Vanadium on the Ti site in ordered Zr0.5Ti0.5O2 (Pmma) (1 in 8) was studied in r2SCAN (remark: doubtful: it includes the strain energy of another functional's geometry), where its substitution energy equals 2.45 eV.

Within rev-vdW-DF2, a sheet of alpha-PbO (P4/nmm) (1 layer) is found to have an ionization energy of 4.83 eV.

A sheet of BiSb3Se6 was studied in HSE06, where its ionization energy equals 5.92 eV.

Within PBE, the (110) surface of Li2AgAl (F-43m) (11.0 Å film) is found to have a density of states within about 0.2 eV of the Fermi level of 0.387 states/eV per atom.

The (010) surface of Si2GeC (Cm) (3.4 Å film) was studied in PBEsol, where its ionization energy equals 4.94 eV.

A neutral Li-site vacancy (V_Li) (3-fold site) in octalithium plumbate (R-3) (30-atom cell) was studied in PBEsol, where its net spin moment of the cell equals 0.998 μB and its largest spin moment on one atom equals 0.122 μB.

The (11-20) surface plane of Ti2PBr (P-6m2) (6.7 Å film) was studied in PBE, where its density of states within about 0.2 eV of the Fermi level equals 1.017 states/eV per atom.

Within MACE-MPA-0 (machine-learned potential), Pt3Pd2 intermetallic (C2/m) is found to have a formation energy of -0.03 eV/atom.

Within r2SCAN+rVV10, the (010) surface of Zn4S3Se (Cm) (7.8 Å film) is found to have an ionization energy of 6.29 eV.

Within PBE, the (10-10) surface of SnGe (P-3m1) (3.7 Å film, hydrogen-capped) is found to have a surface energy relative to the bulk and H2 molecules of 0.301 J/m².

fluorite-type cobalt disilicide was studied in PBE, where its density of states within about 0.2 eV of the Fermi level equals 0.344 states/eV per atom and its mean Fermi velocity equals 7.417 10⁵ m/s.

Within PET-MAD-S 1.6 (machine-learned potential), a neutral S vacancy in Hf2SSeTe2 (P3m1) (24-atom cell, from the pure elements) (remark: doubtful: it includes the strain energy of another functional's geometry) is found to have a formation energy of 4.69 eV.

Within optB86b-vdW, the (010) surface of WMoIn2As2 (C2/m) (8.3 Å film) is found to have a work function of 4.30 eV.

Ge on the As site (Ge_As) (site 2 of 2) in ordered AlP0.25As0.75 (Pmm2) (1 in 12) was studied in PBE+D3(BJ), where its calculated widest gap near the Fermi level equals 1.034 eV and its calculated gap between filled and empty levels equals 0.000 eV.

Within RPBE, the (11-20) surface of wurtzite AlSb (P63mc) (13.1 Å film) is found to have an electron affinity of 3.72 eV. In experiments on AlSb (F-43m), the electron affinity is 3.64 eV.

Within r2SCAN+rVV10, the (11-20) surface plane of ordered In0.8Al0.2P0.6As0.4 (R3m) (8.3 Å film) (remark: doubtful: it includes the strain energy of another functional's geometry) is found to have a surface energy of 0.75 J/m2.

The (11-20) surface of GaAl2As2P (P3m1) (4.0 Å film) was studied in HSE06@PBE, where its calculated smallest direct gap equals 2.816 eV.

Within rev-vdW-DF2, a free-standing 2D crystal of manganese phosphorus triselenide (C2/m) (1 layer) is found to have a mean distance to the nearest neighbour of 2.322 Å, a height between the outermost atoms of 3.367 Å and a lattice constant a of 6.302 Å.

The (001) surface plane of rutile vanadium dioxide (7.0 Å film) was studied in PBEsol, where its surface energy equals 1.44 J/m2.

TeO2 (P43212) was studied in PBE, where its calculated widest gap near the Fermi level equals 2.817 eV and its calculated gap between filled and empty levels equals 2.817 eV. Experiment gives it an optical gap of 3.75 eV (α).

Within TPSS, ordered TiVSi0.5Ge1.5 (Fmm2) (remark: doubtful: it includes the strain energy of another functional's geometry) is found to have an energy of mixing from TiVGe2 and TiVSi2 in the Pmm2 structure of 7.898 meV/atom.

Within PET-OMat-S (machine-learned potential), ordered Si0.5Sn0.5 (Pmm2) is found to have a formation energy of 0.16 eV/atom.

Within r2SCAN, the (100) surface of MoGe2 (Pnma) (12.6 Å film) is found to have a work function of 4.88 eV.

The (11-20) surface plane of bismuth antimonide (R3m) (11.2 Å film) was studied in LDA, where its ionization energy equals 4.67 eV.

Within LDA, the (010) surface plane of ordered Sn0.5Si0.5O2 (P21212) (9.8 Å film) is found to have a calculated smallest direct gap of 1.960 eV.

Within PET-OMAD-S (machine-learned potential), Al on the Ge site (Al_Ge) (site 3 of 7) in ordered Ge0.875Si0.125 (R3m) (1 in 28) is found to have a substitution energy of 0.23 eV.

A free-standing 2D crystal of Ge3H (with Br for the outermost H) was studied in HSE06, where its electron affinity equals 4.90 eV.

Within PBE+D3(BJ), a sheet of VSnS4 (C2/m) (1 layer) is found to have a cleavage energy of 0.43 J/m2.

Within r2SCAN, the (010) surface of Pb3SSe2 (Immm) (6.0 Å film) is found to have a mean distance to the nearest neighbour of 2.749 Å, a distance between the film's outermost nuclei of 3.054 Å and a shortest distance between two atoms of 2.664 Å.

A free-standing 2D crystal of α-gallium telluride (2 layers) was studied in PBE+D3(BJ), where its cleavage energy equals 0.55 J/m2.

Within PBEsol, a neutral Si interstitial (Si_i) in ordered Ge0.2Si0.8 (Cm) (30-atom cell, Si-rich) is found to have a formation energy of 3.32 eV.

Within PET-OMat-S (machine-learned potential), MnFePdNi intermetallic (Ama2) is found to have a formation energy of -0.03 eV/atom.